Compound & Space group & System & Method & Remark & Valence band maximum below the vacuum level [eV] \\
\hline
orthorhombic Zn$_2$AlNO$_2$(100) surface & Cmc2$_1$ & slab thickness = 9.5 Å & HSE06 & - & 6.32 \\
BaZrN$_2$ & - & (100)-oriented slab, roughly 10 Å in thickness, outermost Ba sites occupied by Ca & vdW-DF3-opt2 & - & 3.42 \\
orthorhombic Sr$_3$AsBi(100) surface & Pmmn & slab thickness = 4.8 Å & HSE06 & - & 2.96 \\
rhombohedral Cs$_5$CuBi$_2$(11-20) surface & R-3m & slab thickness = 16.1 Å & PBEsol & - & 2.20 \\
orthorhombic CdZnS$_2$(100) surface & Pmn2$_1$ & slab thickness = 3.9 Å & HSE06 & - & 6.88 \\
monoclinic Rb$_4$IrO$_4$(010) surface & C2/m & slab thickness = 9.7 Å & HSE06 & - & 3.95 \\
tetragonal LuAgTe$_2$(100) surface & P-42$_1$m & slab thickness = 3.4 Å & r²SCAN & - & 5.29 \\
tetragonal Pb$_5$Se$_4$Te(110) surface & I4/mmm & slab thickness = 12.4 Å & HISS & - & 4.84 \\
RbHgBr3 & C2/m & (001) surface, 15.3 Å film & HSE06 & - & 7.11 \\
monoclinic Ti$_2$HgBr$_4$(010) surface & C2/m & slab thickness = 5.2 Å & PBEsol & - & 4.02 \\
FrLi2As & Pmmn & (010) surface, 7.0 Å film & TM & - & 2.76 \\
scheelite-type barium tungstate(001) surface & - & slab thickness = 9.4 Å & HSE06@PBE & - & 8.13 \\
monoclinic CASN(100) surface & P2$_1$ & slab thickness = 4.9 Å & PBEsol & - & 3.43 \\
Al$_2$Si$_2$O$_7$ & - & (010)-oriented slab, approximately 12 Å thick, indexed in the ordered unit cell, with Ga on the outermost Al sites & PBEsol & - & 7.43 \\
monoclinic In$_2$V$_2$O$_7$(110) surface & C2/m & slab thickness = 15.4 Å & HSE06 & doubtful: the cells may be in different spin or electronic states, so their differences needn't come from the stated change & 6.05 \\
tetragonal chromium(II) bromide(001) surface & P4$_2$/mnm & slab thickness = 7.5 Å & r²SCAN & - & 5.62 \\
monoclinic scandium(III) telluride(010) surface & P2$_1$/m & slab thickness = 4.1 Å & MS1 & - & 5.82 \\
orthorhombic MgZn$_4$O$_5$(010) surface & Immm & slab thickness = 4.3 Å & r²SCAN & - & 5.16 \\
monoclinic ScBiSb$_2$Se$_6$ & Cm & 2D sheet, number of layers: 1 & HSE06+D3 & doubtful & 5.69 \\
rhombohedral V$_3$PO$_7$(11-20) surface & R3m & slab thickness = 12.0 Å & PBEsol & - & 4.14 \\
1T-hafnium diselenide & P-3m1 & 2D sheet, 4-layer slab & r2SCAN+D3(BJ) & - & 5.87 \\
orthorhombic barium germanate(100) surface & P2$_1$2$_1$2$_1$ & slab thickness = 9.1 Å & HSE12 & - & 6.72 \\
RbK2H2F (1 1 0) & #139 & t_film = 5.6 Å & r²SCAN & - & 3.73 \\
trigonal RbKZn$_2$P$_2$(11-20) surface & P-3m1 & slab thickness = 8.1 Å & HSE06 & - & 3.99 \\